TiSnSe4, sheet, biaxially strained in plane by +2%
functional: PBE
remark: doubtful
electronic DOS in a window of about ±0.2 eV centered on the Fermi energy: 0.246 states/eV per atom

Ni5Zn2Al3 (No. 123)
functional: PET-OMat-S (machine-learned potential)
elastic constant C44: 112.0 GPa

In2PSb (No. 160)
functional: LDA
remark: without LO-TO splitting
ω_max(Γ): 303 cm^-1

Na2CaSnO4 (No. 12)
functional: PBEsol
shortest bond length from O to its first coordination sphere: 2.069 angstrom
maximum distance from O to its first-shell neighbors: 2.627 angstrom

PdAu2In3 (No. 160)
functional: RPBE
remark: doubtful: it includes the strain energy of another functional's geometry
enthalpy of formation: -0.11 eV/atom

ZrTi5N4O6 (Cm), +1% biaxial strain in the (001) plane
functional: PBE
hole effective mass (harmonic mean over directions): 0.868 m0
E_strain: 2.432 meV/atom
half-trace of the in-plane stress tensor (compression negative): 3.503 GPa

KMn2As2 (No. 139)
functional: MACE-MPA-0 (machine-learned potential)
remark: not the ground state
enthalpy of formation: -0.35 eV/atom

lead telluride (No. 194), (0001) biaxial strain, ε = -4.5%
functional: B3PW91
remark: doubtful: the run may have ended in a false, metastable or unconverged electronic or spin state
theoretical energy band gap: 0.00 eV
experiment: unstrained PbTe (face-centred cubic): band gap = 0.29 eV

lanthanum lutetium oxide (No. 156)
functional: WC
remark: doubtful
hole effective mass (harmonic mean over directions): 1.149 m0

Ge4STe3 (No. 6), uniaxial strain ∥ [001]: -1%
functional: HSE06
theoretical energy band gap: 0.66 eV

InGaS2 (R3m), -2% biaxial strain in the (0001) plane
functional: PBE+D3(BJ)
out-of-plane strain ε_⊥ for the (0001) orientation: 1.163 %

GeSSe, sheet, -2.4% uniaxial strain in its plane, at right angles to a shortest lattice vector
functional: LDA
E_strain: 2.379 meV/atom
2D uniaxial stress σ (positive in tension): -1.090 N/m